Computed values

K4 Pd1 Pt1 (R3̄m) / r2SCAN+rVV10+SOC / hole mass (harmonic mean over directions) 1.579 m_e